DFT results

RPBE-D3//r2SCAN+rVV10 predicts that Si(OEt)4 adsorbed on Si(100)-(2×1), with one Cl on each dimer atom (molecular adsorption, coverage 0.85 nm⁻²) (remark: not checked against measurements) has a binding energy to the surface (negative if bound) of -0.53 eV. r2SCAN+rVV10//rev-vdW-DF2 predicts that Si2Cl6 adsorbed on Si-terminated CoSi2(111) precovered with 2.0 Co(Cp) per nm² (1.49 nm² of surface per periodic cell) (remark: the same calculation in rev-vdW-DF2 missed its lab check on clean surfaces) has a ΔE$_{ads}$ (negative for stable adsorption) of -0.57 eV. r2SCAN+rVV10 predicts that SiHMe3 adsorbed on Ir(111), with a quarter layer of O in fcc hollows (2×2) (molecular adsorption, coverage 0.98 nm⁻²) (remark: not checked against measurements; at best metastable, as a reacted form is lower in r2SCAN+rVV10) has a binding energy to the surface (negative if bound) of -1.48 eV. r2SCAN+rVV10 gives AlEt3 adsorbed on hydroxylated monoclinic HfO2(-111), with 2.3 terminal OH and 2.3 bridging OH per nm² (molecular adsorption, coverage 0.76 nm⁻²) (remark: not checked against measurements; counts from the monomer, though the vapour can be largely dimers; a bond of the surface opens) a binding energy to the surface (negative if bound) of -2.25 eV.